First-principles data

TaRuCoGa (F-43m) was studied in SOGGA, where its net magnetic moment equals 0.24 μB per atom. Within r²SCAN+rVV10, Fe3PdPt2 (P3m1, #156) is found to have a net magnetic moment of 1.70 μB per atom. GaNi2Mn (P4/mmm, #123) was studied in r2SCAN meta-GGA (remark: not the ground state), where its net magnetic moment equals 0.00 μB per atom. When GaNi2Mn (Fm-3m) is measured, the saturation moment per atom is 1.05 μB. MnCuRbTe2 (I-4m2, #119) was studied in r2SCAN meta-GGA, where its net magnetic moment equals 1.00 μB per atom. Co5Si (P-3m1, #164) was studied in DFT-LDA, where its net magnetic moment equals 1.10 μB per atom. VPd5 (Cmmm) (-2.4% biaxial strain in the (100) plane, other dimensions held) was studied in DFT (PBEsol), where its net magnetic moment equals 0.04 μB per atom. Within r2SCAN meta-GGA, Mn2AlB2 MAB phase (Cmmm) (+2% uniaxial strain along [001]) is found to have a net magnetic moment of 0.20 μB per atom. Pd4Pt2Cu2Ru (Imm2, #44) was studied in r2SCAN meta-GGA, where its net magnetic moment equals 0.42 μB per atom. Within LAK, FeHgC4N4S4 (I-4, #82) is found to have a net magnetic moment of 0.29 μB per atom. RuCaSr2O6 (I4/m, #87) (-2.4% biaxial strain in the (001) plane) was studied in DFT (PBEsol), where its net magnetic moment equals 0.20 μB per atom. Within DFT (PBEsol), Ni4PdCo3 (C2/m, #12) (at 2.5 GPa) is found to have a net magnetic moment of 0.99 μB per atom. PtPd7Co (Imm2, #44) (spins alternating (110) planes) was studied in r2SCAN meta-GGA, where its net magnetic moment equals 0.00 μB per atom. Within TM, VNbBr6 (Fm-3m, #225) (at 1 GPa) is found to have a net magnetic moment of 0.25 μB per atom. Within vdW-DF2, Fe3NiSi4 (R3) is found to have a net magnetic moment of 0.25 μB per atom. KFeO3 (Pm-3m) (spins 120° spiral) was studied in HSE06 hybrid DFT, where its net magnetic moment equals 0.00 μB per atom. Within DFT (PBEsol), Al5Ni2AgCo2 (Amm2, #38) is found to have a net magnetic moment of 0.06 μB per atom. NiCo3 (R-3m, #166) (+3% biaxial strain in the (0001) plane) was studied in OFR2, where its net magnetic moment equals 1.43 μB per atom. Within DFT (PBEsol), SnIrMn2Sc3Ge2 (Amm2, #38) is found to have a net magnetic moment of 0.59 μB per atom. IrZrSr2O6 (C2/m, #12) was studied in MS-B86bl, where its net magnetic moment equals 0.10 μB per atom. Pb3ZnPt4Ce2 (P-4m2, #115) was studied in PBEsol+SOC, where its net magnetic moment equals 0.13 μB per atom. V3Si5C8 (P3m1, #156) was studied in vdW-DF2 (remark: doubtful: the cells may be in different spin or electronic states, so their differences needn't come from the stated change), where its net magnetic moment equals 0.05 μB per atom. Within r2SCAN meta-GGA, Ce2FeGe4 (Amm2) (+2% uniaxial strain along [100]) is found to have a net magnetic moment of 0.29 μB per atom. Within optB88-vdW+SOC, alpha-Fe2O3 (R-3c) (at 5 GPa) (remark: doubtful: the result may owe much to the strain of another method's geometry) is found to have a net magnetic moment of 0.40 μB per atom. Measurements on Fe2O3 (α (hematite), R-3c) at ambient pressure find a saturation moment per atom of 0.002 μB (in a saturating field, along perpendicular to [111], weak ferromagnetic moment of canted antiferromagnet). FeNi9Cu2 (P4/mmm) (+2.4% uniaxial strain along [001], other dimensions held) was studied in DFT (PBEsol), where its net magnetic moment equals 0.61 μB per atom.